First-principles data

RPBE against the same structure predicts that WTe2 in #166 (compare: structure) has a RPBE energy above the lower-energy polymorph in the attempt's report of 30 meV per atom. RPBE against the same structure predicts that TlCuS in #129 (compare: structure) has a RPBE energy above the lower-energy polymorph in the attempt's report of 21 meV per atom. RPBE against the same structure gives cotunnite-type ZrO2 in #62 (compare: structure) a RPBE energy above the lower-energy polymorph in the attempt's report of 147 meV per atom. RPBE against the same structure gives 2H-CsNiF3 (compare: structure) a RPBE energy above the lower-energy polymorph in the attempt's report of -31 meV per atom. RPBE against the same structure gives LiBiSe2 in #164 (compare: structure) a RPBE energy above the lower-energy polymorph in the attempt's report of 18 meV per atom.